With EAM (force field), we obtain for Cu4NiTa (F-43m) (remark: without LO-TO splitting) a highest Γ-point phonon frequency of 418 cm-1.